| formula | system | functional | remark | adsorption energy E_ads (negative = exothermic) [eV] |
|---|---|---|---|---|
| AlCl₃ adsorbed on α-cristobalite SiO₂(101) with 4.9 Si-CH₃ per nm² | intact molecule, surface coverage 0.61 nm^-2 | RPBE-D3//r²SCAN+rVV10 | not checked against measurements; counts from the monomer, though the vapour can be largely dimers | -0.60 |